Simulation summary

GGA-PBEsol gives FeNiB (Ima2) (uniaxial strain ε = +1.2% along [010]) a density of states within about 0.2 eV of the Fermi energy of 0.798 states/eV per atom, a spin polarization near the Fermi level of -34.07 %, a highest spin magnetic moment among all atomic sites of 1.841 μ_B, a ΔE vs. the undeformed cell of 1.217 meV/atom and a uniaxial tensile stress (negative in compression) of 3.603 GPa.

GGA-PBE gives HfPtSi₄ (Amm2) (P = 4 GPa) a density of states within about 0.2 eV of the Fermi energy of 0.473 states/eV per atom.

GGA-PBEsol gives MnHgSSe (P3m1) (P = 0.5 GPa) (remark: doubtful) a density of states within about 0.2 eV of the Fermi energy of 0.087 states/eV per atom and a spin polarization near the Fermi level of 10.17 %.

GGA-PBE predicts that NbMoCN (R3m) (-3% biaxial strain in the (0001) plane, other dimensions held) has a density of states within about 0.2 eV of the Fermi energy of 0.387 states/eV per atom, an average vF of 5.496 10⁵ m/s, a ΔE vs. the undeformed cell of 46.96 meV/atom and a direction-averaged in-plane stress σip (positive for tension) of -23.74 GPa.

GGA-PBEsol predicts that HfVO₄ (R-3m) (using the HfZrO₄ cell parameters) has a density of states within about 0.2 eV of the Fermi energy of 0.571 states/eV per atom, a spin polarization near the Fermi level of 100 % and a highest spin magnetic moment among all atomic sites of 1.133 μ_B.

PBE+D3(BJ) gives W₂PtS₆ (P3m1) a density of states within about 0.2 eV of the Fermi energy of 0.344 states/eV per atom.

LDA gives Fe₂RuPd (P4/mmm) (remark: not the ground state) a density of states within about 0.2 eV of the Fermi energy of 1.119 states/eV per atom, an average vF of 2.949 10⁵ m/s, a spin polarization near the Fermi level of 0.64 % and a highest spin magnetic moment among all atomic sites of 2.341 μ_B.

GGA-PBE gives ScBN2 (C2/m) (-2.4% biaxial strain in the (001) plane) a density of states within about 0.2 eV of the Fermi energy of 0.151 states/eV per atom, a ΔE vs. the undeformed cell of 18.23 meV/atom and a direction-averaged in-plane stress σip (positive for tension) of -12.57 GPa.

r²SCAN gives NbMoAs₄ (Cm) (uniaxial strain ε = +2.4% along [010]) a density of states within about 0.2 eV of the Fermi energy of 0.451 states/eV per atom, a ΔE vs. the undeformed cell of 4.221 meV/atom and a uniaxial tensile stress (negative in compression) of 3.260 GPa.

r²SCAN predicts that Ag₅NI₂ (R-3m) has a density of states within about 0.2 eV of the Fermi energy of 0.149 states/eV per atom.

LDA gives CrPtS₄ (P2/m) a density of states within about 0.2 eV of the Fermi energy of 0.433 states/eV per atom, a spin polarization near the Fermi level of 42.68 % and a highest spin magnetic moment among all atomic sites of 2.410 μ_B.

LDA predicts that perovskite Ti₃AlC has a density of states within about 0.2 eV of the Fermi energy of 0.588 states/eV per atom.